Calculated properties

We ran r2SCAN+U on Ba4SrFeW2O12 (space group C2/m) and found that its magnetization M is 0.0 μB per atom.
When VW (space group Pm-3m) is calculated with DFT (r2SCAN), the magnetization M is 0.0 μB per atom.
We ran DFT (r2SCAN) on Ba4Bi2O12PbSn (space group R-3) and found that its magnetization M is 0.0 μB per atom.
We ran r2SCAN+rVV10 on tungsten sulfide selenide (WSeS) (space group P31m) and found that its magnetization M is 0.0 μB per atom.
When Pt3Al (space group P4/mbm) is calculated with DFT (r2SCAN), the magnetization M is 0.0 μB per atom.
We ran r2SCAN+rVV10 on BeF2Xe (space group C2221) and found that its magnetization M is 0.0 μB per atom.
When Be3N4Nb2 (space group P-3m1) is calculated with DFT (r2SCAN), the magnetization M is 0.0 μB per atom.
When Y8Pt8O27 (space group Pmm2) is calculated with DFT (r2SCAN), the magnetization M is 0.0 μB per atom.
We ran DFT (r2SCAN) on B12Li2MgSc2Ti2 (space group R3m) and found that its magnetization M is 0.0 μB per atom.
We ran DFT (r2SCAN) on C6Hf4Sc (space group I4/mmm) and found that its magnetization M is 0.0 μB per atom.
We ran DFT (r2SCAN) on C3Nb4O2 (space group C2/m) and found that its magnetization M is 0.0 μB per atom.
We ran r2SCAN+rVV10 on In7S7Se2 (space group C2/m) and found that its magnetization M is 0.0 μB per atom.
We ran DFT (r2SCAN) on CrGaSe2 (space group R-3m) (remark: the magnetic order is undecided) and found that its magnetization M is 0.8 μB per atom.
We ran r2SCAN+U on CrGe2Li6Mg3O12 (space group P1) (remark: the magnetic order is undecided) and found that its magnetization M is 0.1 μB per atom.
When Ge3Pt4Sb2Te3 (space group R3) is calculated with r2SCAN+rVV10, the magnetization M is 0.0 μB per atom.
When NaTlO2 (space group R-3m) is calculated with DFT (r2SCAN), the magnetization M is 0.0 μB per atom.
When CuF4NO (space group P21/m) is calculated with r2SCAN+rVV10, the magnetization M is 0.0 μB per atom.
When Ca3PbSe4 (space group I4/mmm) is calculated with r2SCAN+rVV10, the magnetization M is 0.0 μB per atom.
When O3RaTi (space group P4mm) is calculated with DFT (r2SCAN), the magnetization M is 0.0 μB per atom.
We ran DFT (r2SCAN) on B3FeMnNi2 (space group Pnma) and found that its magnetization M is 0.7 μB per atom.
We ran DFT (r2SCAN) on CuIn2AsS2 (space group I-4m2) and found that its magnetization M is 0.0 μB per atom.
We ran r2SCAN+rVV10 on LaBe2B2O6F (space group Pmn21) and found that its magnetization M is 0.0 μB per atom.
We ran r2SCAN+rVV10 on In4BiTe2 (space group I41/amd) and found that its magnetization M is 0.0 μB per atom.
When ZnGe4P2 (space group I41/amd) is calculated with r2SCAN+rVV10, the magnetization M is 0.0 μB per atom.